Computed values

HfTi₂VN₄ (P4mm), Mo_Ti defect (site 1 of 2), site fraction 1/8
functional: PBEsol
remark: doubtful
substitution energy: 3.06 eV

SiC (Cm), B_C defect (site 3 of 7), x_B = 14.3%
functional: HSEsol
density of states within about 0.4 eV of the Fermi level: 0.102 states/eV per atom

zinc blende BeSe, Bi_Be defect, site fraction 1/27
functional: r2SCAN
remark: doubtful
substitution energy: 5.43 eV

V₄Cr₃ (Cm)
functional: PBEsol
lowest optical phonon at the zone centre (negative if imaginary): 149.8 cm⁻¹

Sc₂HfZn₆ (P6/mmm), neutral V_Zn defect, supercell size: 27 atoms
functional: r²SCAN+SOC
density of states within about 0.4 eV of the Fermi level: 0.645 states/eV per atom

RuCoNi₃Ag₃ (P1)
functional: PBEsol+DMFT
largest lasting moment of a d shell in the paramagnet: 1.320 μB
largest instantaneous moment of a d shell: 1.740 μB
mass enhancement of the quasiparticles: 2.648

(100)-oriented MgYSc surface (P4/nmm), film thickness 8.4 Å
functional: WC
work function: 2.48 eV

NiSn (P6₃/mmc)
functional: r2SCAN
lattice constant a: 3.945 Å
lattice constant c: 5.046 Å
density: 8.663 g/cm³
mean distance to the nearest neighbour: 2.563 Å
mean distance from Ni to its 8 nearest neighbours: 2.583 Å
measured: a = 4.08, c = 5.17 Å (NiAs type)

H3OBr, neutral O vacancy in a sheet, 35-atom cell
functional: HSE06
remark: doubtful
electron affinity: 1.91 eV

layered LiNbO₂, Co_Nb defect, site fraction 1/8
functional: HSE06
calculated widest gap near the Fermi level: 0.533 eV
calculated gap between filled and empty levels: 0.533 eV
net spin moment of the cell: 4 μB
largest spin moment on one atom: 2.498 μB

ordered Ta₀.₅Nb₀.₅Ni₅ (P-1)
functional: PET-OMat-S (machine-learned potential)
bulk modulus: 201 GPa

As₂Se₃, freestanding sheet
functional: PBEsol
electron affinity: 4.62 eV

La₆IrP₂Se₃ (P-1), neutral Hᵢ defect, 36-atom supercell, referenced to the pure elements
functional: HSE06
remark: doubtful: it includes the strain energy of another functional's geometry
defect formation energy: -0.59 eV

Rb2CdNiF6 (Fm-3m), In substituting for Ni, 1 in 4
functional: r2SCAN
remark: not the ground state; doubtful: the moment doesn't fit the electron count, so bands are partly filled on this k-mesh
net spin moment of the cell: 5.519 μB
largest spin moment on one atom: 1.676 μB

(11-20)-oriented MgYPt₄Al₂ surface (R-3m), film thickness 4.3 Å
functional: r2SCAN
surface energy: 1.43 J/m2

(010)-oriented Ti₆WIr₅ surface (Cmmm), film thickness 6.4 Å
functional: r2SCAN
density of states within about 0.2 eV of the Fermi level: 0.772 states/eV per atom